Calculations on RuIn15Sb8P8 in C2, monoclinic with r²SCAN+rVV10 yield a magnetization M of 0.0 Bohr magnetons per atom. Calculations on Lu7Nb8WC16 in P-1, triclinic with r2SCAN yield a magnetization M of 0.0 Bohr magnetons per atom. With r2SCAN, we obtain for La3InTe6 in Cmc2_1, orthorhombic a magnetization M of 0.0 Bohr magnetons per atom. With HSE06+D3, we obtain for Cu2HgSnTe2Se2 in C2 a magnetization M of 0.0 Bohr magnetons per atom.